BaZn2(PO4)2 [P21/c], interstitial Zn by r²SCAN with HSE06 band edges (remark: further charges may be stable) -> PL FWHM (300 K, hole capture, initial charge 0) 0.74 eV
intermetallic Y2Ni2Ga (101) [Immm], outermost layer Y, subsurface 2 Ni by r2SCAN meta-GGA -> work function Φ 2.57 eV
Cl8Ge2InNa [P-1] by r²SCAN+rVV10 -> Ge–Cl nearest-neighbor distance 2.29 angstrom, In–Cl nearest-neighbor distance 2.45 angstrom, Na–Cl nearest-neighbor distance 2.73 angstrom
Li2HfO3 (lithium metahafnate) [C2/c], O_i center, under the most favorable growth conditions for the defect by r²SCAN with HSE06 band edges -> defect formation energy at the valence band maximum (q = +2) 1.35 eV, defect formation energy at the valence band maximum (q = +1) 1.68 eV, defect formation energy at the valence band maximum (q = 0) 2.39 eV, defect formation energy at the valence band maximum (q = -1) 5.41 eV, defect formation energy at the valence band maximum (q = -2) 8.88 eV